Calculated properties

Compound, Symmetry, System, Method, Remark, Result
(111)-oriented copper with 1.5 × 10¹⁴ fluorine atoms/cm² added to its bare surface, -, "recoil ejection of Cu from the surface, kick along the outward normal to the Cu atom, which has 9 Cu-Cu and 1 Cu-F bonds to the surface and lies 1.40 Å below the highest atom, 0.66 nm² cell at 0 K", r2SCAN molecular dynamics, not checked against measurements, estimated outward kinetic energy of the ejected Cu atom after a recoil of 6.02 eV 0.34 eV; estimated outward kinetic energy of the ejected Cu atom after a recoil of 6.715 eV 1.10 eV
(0001)-oriented α-Al₂O₃ with its surface hydroxylated to 15.3 bridging OH per nm², -, "Al atom (in C2H6Al; bonded to 2 C, and to 2 O of the surface) of the adsorbed product of the step O-SiMe3* + Al2Me6 → O-Al2Me5* + SiMe4 (earlier: SiMe3(NMe2) binds at O-H and loses NMe2 as HNMe2), coverage 0.73 per nm²", r2SCAN ΔSCF on r2SCAN+rVV10 geometries, not checked against measurements; the product may have lower forms, core-level Al 2p3/2 binding-energy shift (relative to Al bonded to 4 C in gaseous Al2Me6) -1.57 eV; initial-state part of the Al 2p3/2 shift (relative to Al bonded to 4 C in gaseous Al2Me6) -0.87 eV; final-state (screening) part of the Al 2p3/2 shift (relative to Al bonded to 4 C in gaseous Al2Me6) -0.70 eV
purple plague (Al₂Au), -, r2SCAN structure, PBEsol + Boltzmann transport with a constant mean free path, the same calculation in r2SCAN missed its lab check, low-field ordinary Hall constant at 295 K (positive if hole-like) 1.90 ×10⁻¹⁰ m³/C
Mo(110) surface with a 1/2 ML (2×1) oxygen overlayer in threefold sites, -, "C atom (in CH3O3S; bonded to 3 H and S) of reacted MeSO3H (split into CH3O3S (on Mo) and H (on O)), coverage 0.89 per nm²", r2SCAN on r2SCAN+rVV10 geometries, other products may be lower; the hole is probably overscreened in this small cell, "Bader charge on core-ionised C, counting the hole's positive charge -1.18 e; gain in QTAIM electron population of the adsorbate due to the core hole (exaggerates the charge transfer) 0.34"
gas-phase reaction AlF3(CO) → AlF3 + CO, -, -, PBE0-D3(BJ), this method missed its lab check, bond strength as the dissociation enthalpy at T = 298 K 63.3 kJ mol⁻¹; ΔS_rxn at 298 K and 1 bar 131 J/(mol K)
"SiOCH model surface of methylated a-SiO₂ (2.8 Si-CH₃/nm², 1.4 OH/nm²)", -, "reaction O-[C6H15Si]* + Ru(EtCp)2 → O-Ru(EtCp)* + [C6H15Si]EtCp (Ru(EtCp)2 = bis(ethylcyclopentadienyl)ruthenium) at a full inhibitor layer of butyl(dimethylamino)dimethylsilane (bound by SiMe2(nBu)(NMe2) + H* → SiC6H15* + C2H7N; 0.7 per nm²), 1.45 nm² cell", ωB97M-V//r2SCAN+rVV10, not checked against measurements; one patch of a glass that a learned potential made; the slab may have a lower form, E(adsorbed products) − E(separated reactants) 2.67 eV; energy of the separated products relative to the separated reactants 3.87 eV
Cd₁₁Ba, I4₁/amd, r2SCAN structure, r2SCAN with spin–orbit coupling, -, "resistivity–mean free path product for transport along a, constant-λ approximation 28.3 ×10⁻¹⁶ Ω m²; ρ₀λ product along c (constant mean free path approximation) 35.0 ×10⁻¹⁶ Ω m²; resistivity × mean free path (constant MFP, based on direction-averaged conductivity) 30.3 ×10⁻¹⁶ Ω m²"
V_O in amorphous In-Zn-O (In:Zn = 2:1 at. ratio), -, 168-atom sample no. 4, HISS + transition-state theory with r2SCAN prefactors, a learned potential made the glass; not checked against measurements, "log10 D (cm²/s) at 100 °C, q = +2 -19.5; log10 D (cm²/s) at 200 °C, q = +2 -15.4; log10 D (cm²/s) at 300 °C, q = +2 -12.7; log10 D (cm²/s) at 400 °C, q = +2 -10.9"
clean W(110), -, "acetylacetone (enol) adsorbed, 1.13 nm² cell", r2SCAN+rVV10, -, molecular adsorption energy (negative if bound) -3.12 eV
OH-terminated amorphous InGaZnO₄ (6.9 OH nm⁻²), -, "band of the torsion of OH bonded to Ga (mixed with the bend of OH bonded to two Zn; 2 modes per cell), 1.2 nm² cell", r2SCAN+rVV10, "such values missed their lab check in r2SCAN+rVV10; one small patch, and a learned potential made the glass", intensity-weighted centroid of the harmonic frequencies 518 cm^-1; harmonic wavenumber ν̃ of the deuterated analogue (D instead of H) 397 cm^-1
V_O defect in the interface region of a-SiO₂ on a-InGaZnO₄, -, 1.2 Å into the amorphous InGaZnO4 from interface 2, TASK, one site in one model; shallow levels aren't counted; includes a wider rearrangement of the stack; a lower structure may be missing, "equilibrium charge state for EF = E_VBM of a-InGaZnO₄ 2 e; equilibrium defect charge in the n-type limit, EF = EC of amorphous InGaZnO₄ -2 e"
CH₃C* dissociation into CH₃* and C* on the Al/Ir-terminated IrAl(110) surface, -, -, rev-vdW-DF2, not checked against measurements, reaction energy at infinite separation of the adsorbed species 1.19 eV
gas-phase dissociative electron attachment e⁻ + TiCpF3 → TiCpF2⁻ + F, -, -, ωB97M-V//ωB97X-D3(BJ), not checked against measurements; a ground state's spin is unsure, 0 K thermochemical limit for the reaction 4.57 eV
2×2 Ga adatom structure of clean GaN(0001), -, "reaction GaCl3(g) → GaCl2* + Cl* (dissociative adsorption; GaCl2 goes to the Ga adatom and Cl to the Ga rest atom) at an adatom and the nearest rest atom (bare Ga and bare Ga), 1.05 nm² cell", r2SCAN+rVV10, the saddle may be that of another motion, q_Bader of the reacting Cl atom at the TS -0.68 e
amorphous In-Zn-O (In:Zn = 1:3) containing one interstitial O₂ molecule, -, "Fermi level at the conduction band minimum, against O2 gas", HSE, "a learned potential made the glass; not checked against measurements, and a related check on crystals missed; without dispersion", standard deviation of the defect formation energy over void-adjacent sites (q = 0) 0.46 eV; standard deviation of the defect formation energy over void-adjacent sites (q = -1) 0.32 eV; standard deviation of the defect formation energy over void-adjacent sites (q = -2) 0.21 eV
gaseous SiMe(SH), -, name: methyl(sulfanyl)silicon, ωB97X-D3(BJ), -, Si Hirshfeld charge 0.17 e; methyl ligand charge (Hirshfeld) -0.10 e; sum of Hirshfeld atomic charges over the SH fragment -0.07 e
amorphous In-Ga-Zn-O (In:Ga:Zn = 4:2:3), -, "In atom (neighbours O at 2.06, 2.13, 2.20, 2.26 and 2.33 Å; nearest metal Zn at 3.05 Å; 2.18 Å from the defect) with the most spin in its sphere at an O vacancy (charge +1; the missing O was bonded to 4 In; nearest metals In at 2.2 Å, In at 2.3 Å, In at 2.4 Å, In at 2.5 Å and In at 3.2 Å)", LAK on r2SCAN geometries, a learned potential made the glass; it may ionize in a larger cell; this form is never the stable one in HSE06, atomic s spin population ρs in the PAW sphere 0.041 electrons; atomic p spin population (PAW sphere) 0.021 electrons; local d spin magnetization in the PAW sphere 0.004 electrons
γ-AlTi, P4/mmm, -, HSE, not checked against measurements, AFS (sum of spin-up and spin-down) 31.7 Å⁻²; average Fermi velocity 5.88 ×10⁵ m/s; density of states at the Fermi level 0.569 states/(eV atom)
"pseudomorphic Pt/WC(0001) with a clean, W-terminated substrate", -, -, GGA-PBEsol, the same calculation in r2SCAN+rVV10 missed its lab check on wetting, "wetting energy per atom for monolayer 1 (relative to unstrained bulk metal, negative if wetting is favorable) -1.07 eV; per-atom energy of added monolayer 2 with the unstrained bulk metal as zero -0.08 eV; per-atom energy of added monolayer 3 with the unstrained bulk metal as zero 0.31 eV; change in surface free energy from the first ML at 0 K, with the metal chemical potential set to the bulk metal -2.35 J m⁻²"
gaseous MoO2FCl⁻, -, "doublet, anion of: chlorofluorodioxomolybdenum", ωB97X-D3(BJ), -, Mo–O interatomic distance (central atom to ligand) 1.704 Å; molybdenum–fluorine distance 1.933 Å; molybdenum–chlorine distance 2.367 Å; chlorine–molybdenum–fluorine angle 92 °; chlorine–molybdenum–oxygen angle 112 °; fluorine–molybdenum–oxygen angle 111 °
HfO2 on In-terminated InAs(001), -, O atom (bonded to 3 Hf at 2.00 to 2.11 Å; 1.7 Å into the amorphous HfO2 from the interface) in a stack, HSE06 ΔSCF, atoms' shifts narrowly missed their lab check; one small model of the interface, O 1s core-level shift with respect to the mean binding energy in the a-HfO₂ interior -0.40 eV
"cleavage of hydrogen from surface-bound SiH₄, with SiH₃ and H both staying adsorbed, on Mo₃Si(110) terminated by silicon", -, -, r2SCAN+rVV10//rev-vdW-DF2, not checked against measurements, reaction energy at infinite separation of the adsorbed species 0.06 eV
WO₃, P2₁/c, tantalum on the tungsten site, r²SCAN, the spin is unsure, number of unpaired electrons (q = +2) 1; number of unpaired electrons (q = -1) 0.0
amorphous In-Ga-Zn-O (In:Ga:Zn = 1:3:2), -, "Ga atom (neighbours O at 1.79, 1.81, 1.87 and 2.11 Å; nearest metal Ga at 3.13 Å; 3.92 Å from the defect) at an O vacancy (charge +2; the missing O was bonded to 3 Ga; nearest metals Ga at 1.9 Å, Ga at 1.9 Å, Ga at 2.4 Å, Zn at 2.7 Å and Zn at 3.1 Å)", HSE06 on r2SCAN geometries, "such values missed their lab check; a learned potential made the glass; the sign means little, as η is near 1", ⁷¹Ga quadrupolar coupling constant C_Q 26.0 MHz; quadrupole asymmetry parameter η 0.97